monoclinic As2Te3, Fe incorporated on the As sublattice (Fe_As) (6-fold site), 1 in 12 by DD-RSH-CAM (remark: doubtful) => computed largest energy gap near the Fermi level 0.968 eV, computed energy separation between the highest filled and lowest empty states 0.968 eV [experimental value: undoped As2Te3 (C2/m): band gap 1.0 eV (298 K)]
tetragonal Mo3Ta3C4 [P4mm] by hybrid DFT (HSE06) => electronic density of states near the Fermi level (within about 0.2 eV) 0.429 states/eV per atom